Computed values

(H3O)2KAlF6 [Pa-3] / r²SCAN / average QTAIM charge of K: 0.91 e / average QTAIM charge of Al: 2.64 e / average QTAIM charge of O: -1.30 e / average QTAIM charge of H: 0.70 e / average QTAIM charge of F: -0.85 e
ilmenite-type MgSnO3 [R-3] / r²SCAN / average QTAIM charge of Mg: 1.76 e / average QTAIM charge of Sn: 2.53 e / average QTAIM charge of O: -1.43 e
LaMg2Bi2 [Cmcm] / r2SCAN+rVV10 / average QTAIM charge of La: 1.43 e / average QTAIM charge of Mg: 0.67 e / average QTAIM charge of Bi: -1.30 e
Y2IrAgC [P4/mmm] / r²SCAN / average QTAIM charge of Y: 1.76 e / average QTAIM charge of Ir: -0.88 e / average QTAIM charge of Ag: -1.20 e / average QTAIM charge of C: -1.45 e
ZnCo3F8 [C222] / r2SCAN+U / average QTAIM charge of Zn: 1.50 e / average QTAIM charge of Co: 1.55 e / average QTAIM charge of F: -0.77 e
Sr4N2Cl5 [Immm] / r2SCAN+rVV10 / average QTAIM charge of Sr: 1.55 e / average QTAIM charge of N: -1.03 e / average QTAIM charge of Cl: -0.83 e
Ca3Fe2Cu2As4 [P2/c] / r²SCAN / average QTAIM charge of Ca: 1.43 e / average QTAIM charge of Fe: 0.59 e / average QTAIM charge of Cu: -0.15 e / average QTAIM charge of As: -1.29 e
perovskite DyVO3 / r2SCAN+U / average QTAIM charge of Dy: 2.18 e / average QTAIM charge of V: 1.92 e / average QTAIM charge of O: -1.37 e
Cd3AsIBr2 [Pm] / r2SCAN+rVV10 / average QTAIM charge of Cd: 0.76 e / average QTAIM charge of As: -0.67 e / average QTAIM charge of I: -0.39 e / average QTAIM charge of Br: -0.60 e
Ti3TaRu2 [P4/mmm] / r²SCAN / average QTAIM charge of Ti: 1.28 e / average QTAIM charge of Ta: -0.76 e / average QTAIM charge of Ru: -1.53 e
MnIrGa [P-62m] / r²SCAN / average QTAIM charge of Mn: 0.86 e / average QTAIM charge of Ir: -1.30 e / average QTAIM charge of Ga: 0.45 e
K6BaI8 [Fm-3m] / r2SCAN+rVV10 / average QTAIM charge of K: 0.83 e / average QTAIM charge of Ba: 1.49 e / average QTAIM charge of I: -0.81 e
K3TmSb2O6 [P-3m1] / r²SCAN / average QTAIM charge of K: 0.83 e / average QTAIM charge of Tm: 2.25 e / average QTAIM charge of Sb: 1.73 e / average QTAIM charge of O: -1.37 e
Hf2FePt [P4/mmm] / r²SCAN / average QTAIM charge of Hf: 1.49 e / average QTAIM charge of Fe: -1.16 e / average QTAIM charge of Pt: -1.81 e
K3PdH5 [P4/mbm] / r²SCAN / average QTAIM charge of K: 0.80 e / average QTAIM charge of Pd: -0.07 e / average QTAIM charge of H: -0.47 e
Ca5NbN5 [Pbcm] / r²SCAN / average QTAIM charge of Ca: 1.44 e / average QTAIM charge of Nb: 2.15 e / average QTAIM charge of N: -1.87 e
Co3MnO8 [P63mc] / r2SCAN+U / average QTAIM charge of Co: 1.68 e / average QTAIM charge of Mn: 2.02 e / average QTAIM charge of O: -0.88 e
Nd3N2SeBr [Pnma] / r2SCAN+rVV10 / average QTAIM charge of Nd: 1.86 e / average QTAIM charge of N: -1.71 e / average QTAIM charge of Se: -1.36 e / average QTAIM charge of Br: -0.81 e
Tc2Ru5Ir [Amm2] / r²SCAN / average QTAIM charge of Tc: 0.45 e / average QTAIM charge of Ru: -0.06 e / average QTAIM charge of Ir: -0.57 e
Mn6Rh5Pt [Cmmm] / r²SCAN / average QTAIM charge of Mn: 0.86 e / average QTAIM charge of Rh: -0.79 e / average QTAIM charge of Pt: -1.18 e
ordered PbZr0.5Ti0.5O3 [I4mm] / r²SCAN / average QTAIM charge of Pb: 1.41 e / average QTAIM charge of Zr: 2.62 e / average QTAIM charge of Ti: 2.34 e / average QTAIM charge of O: -1.29 e
Pd2CuAu [P4/mmm] / r²SCAN / average QTAIM charge of Pd: -0.06 e / average QTAIM charge of Cu: 0.38 e / average QTAIM charge of Au: -0.26 e
Cr3Mn3P2 [C2] / r²SCAN / average QTAIM charge of Cr: 0.47 e / average QTAIM charge of Mn: 0.50 e / average QTAIM charge of P: -1.45 e
MnTiS4 [P2/m] / r2SCAN+rVV10 / average QTAIM charge of Mn: 1.33 e / average QTAIM charge of Ti: 1.87 e / average QTAIM charge of S: -0.80 e
Ti3Nb3Pt2 [R32] / r²SCAN / average QTAIM charge of Ti: 1.17 e / average QTAIM charge of Nb: 0.45 e / average QTAIM charge of Pt: -2.43 e
LaPtGa [P-6m2] / r²SCAN / average QTAIM charge of La: 1.60 e / average QTAIM charge of Pt: -1.48 e / average QTAIM charge of Ga: -0.12 e
Cu3Au2 [C2/m] / r²SCAN / average QTAIM charge of Cu: 0.28 e / average QTAIM charge of Au: -0.42 e
MgPd8Al2 [Immm] / r²SCAN / average QTAIM charge of Mg: 1.61 e / average QTAIM charge of Pd: -0.68 e / average QTAIM charge of Al: 1.91 e
Zn7Ga12Al [R-3] / r²SCAN / average QTAIM charge of Zn: -0.07 e / average QTAIM charge of Ga: -0.05 e / average QTAIM charge of Al: 1.08 e
CsSrGaF6 [P312] / r²SCAN / average QTAIM charge of Cs: 0.94 e / average QTAIM charge of Sr: 1.73 e / average QTAIM charge of Ga: 2.19 e / average QTAIM charge of F: -0.81 e
ScNi2Rh [P4/mmm] / r²SCAN / average QTAIM charge of Sc: 1.54 e / average QTAIM charge of Ni: -0.34 e / average QTAIM charge of Rh: -0.86 e
PbCuP2O7 [P21/c] / r2SCAN+U / average QTAIM charge of Pb: 1.58 e / average QTAIM charge of Cu: 1.33 e / average QTAIM charge of P: 3.87 e / average QTAIM charge of O: -1.52 e